Simulation summary

Within GLLB-SC, O2Ti (space group I4_1/amd, #141) (remark: doubtful) is found to have a harmonic average of the effective mass of holes over crystal directions of 1.660 m_e. Measurements on O2Ti (anatase, I41/amd) find a hole mass of 0.8 m_e (298 K).
CaMo2O8Sr (space group I-4, #82) (1/1 superlattice) was studied in PET-OMAD-S+D3(BJ) (machine-learned potential), where its Debye temperature from elastic constants equals 393.7 K.
ST12 Ge was studied in HSE06 hybrid DFT, where its strong optical absorption onset E_onset at 10 μm⁻¹ equals 1.618 eV, its 589 nm reflectivity equals 55.61 %, its index of refraction at 589 nm equals 6.272, its extinction coefficient κ (λ = 589 nm) equals 1.908, its index of refraction at 193 nm equals 0.992 and its extinction coefficient κ (λ = 193 nm) equals 2.690. Experimentally, Ge (Fd-3m) has a refractive index of 4.01 (IR window material).
Within rev-vdW-DF2, Ge2SSe3Sn2 (space group Pm, #6) (4/4 superlattice) is found to have a heat of formation of -0.38 eV/atom.
Within DFT-LDA, SSeTa2Te6Zr2 (space group P3m1, #156) (1/1 superlattice) is found to have an average DOS within approximately ±0.4 eV of the Fermi level of 0.466 states/eV per atom.
Ca2GePd4Si2Sn (space group P4mm, #99) (1/1 superlattice) was studied in r2SCAN meta-GGA, where its heat of formation equals -0.75 eV/atom.
Within DFT (PBEsol), RhTi2 (space group C2/m, #12) is found to have a volume of 15.1 A^3/atom.
Within TASK, Pb2PtYb (space group P4/mmm, #123) is found to have an average DOS within approximately ±0.4 eV of the Fermi level of 0.402 states/eV per atom.
rutile O2V was studied in optB86b-vdW+SOC, where its magnetic moment equals 0.33 Bohr magnetons per atom.
Within rev-vdW-DF2, Al2SeSCl2 (space group Pm) (remark: doubtful) is found to have a harmonic average of the effective mass of holes over crystal directions of 0.828 m_e.
Within HSE06+D3(BJ), LiTlBr2Cl2 (space group P21/m) (2 + 2 superlattice) is found to have a calculated energy gap of 2.51 eV.
CrMoB3 (space group C2/m) (2 + 2 superlattice) was studied in DFT (PBEsol), where its average DOS within approximately ±0.4 eV of the Fermi level equals 0.532 states/eV per atom, its electron spin polarization in an energy window around E_F equals 6.98 % and its max. atomic spin moment m_s equals 0.991 μ_B.
Ba3SSeTe (space group P2/c, #13) (2/2 superlattice) was studied in HSE06 hybrid DFT, where its density equals 4.808 g/cm³, its mean NN distance equals 3.270 angstrom, its cell length a equals 11.60 angstrom, its length of lattice vector b equals 9.464 angstrom, its cell length c equals 8.188 angstrom and its conventional-cell β equals 90.16 deg.
Within PBEsol+DMFT, FeMgPdPt (space group Pmmm, #47) (2/2 superlattice) is found to have a largest long-lived d-shell local moment in the paramagnetic state of 2.813 μ_B and a max. instantaneous d moment of 2.926 μ_B.
Within HISS, ordered Mg0.5Zn0.5S (space group P3m1, #156) (3/3 superlattice) is found to have a conduction-band effective mass of 0.25 m_e.
Within r2SCAN meta-GGA, Pd2Si (space group Fm-3m, #225) is found to have an average DOS within approximately ±0.4 eV of the Fermi level of 0.469 states/eV per atom.
Within HSE06 hybrid DFT, ordered Sr0.5Ca0.5F2 (space group P4/nmm, #129) (2/2 superlattice) is found to have a calculated energy gap of 9.04 eV.
CaMnO2 (space group Pmmn, #59) (2/2 superlattice) was studied in r2SCAN meta-GGA, where its volume equals 12.3 A^3/atom.
Within optB88-vdW, AgAuCdCuSc4 (space group R3m, #160) (1/1 superlattice) is found to have an average DOS within approximately ±0.4 eV of the Fermi level of 0.942 states/eV per atom.
Within DFT-LDA, a sheet of Mn2SSe2 (two layers, parallel, Se over Se) is found to have a calculated energy gap of 0.00 eV.
Within DFT (PBEsol), ordered KBr0.5Cl0.5 (space group P4/mmm, #123) (3/3 superlattice) is found to have a one-third of the trace of the high-frequency dielectric tensor of 2.500, a mean long-wavelength refractive index of 1.581 and a refractive index difference n_e − n_o of -0.003.
Within PBEsol+DMFT, Nb3Zn (space group Pm-3n, #223) is found to have a calculated energy gap of 0.00 eV.
Within PET-OMat-S (machine-learned potential), AgCo2Rh2Ru (space group Pmm2, #25) (1/1 superlattice) is found to have a Debye temperature from elastic constants of 383.0 K.
Ir2MgSn2 (space group Pmmn, #59) was studied in MACE-MPA-0 (machine-learned potential), where its heat of formation equals -0.34 eV/atom.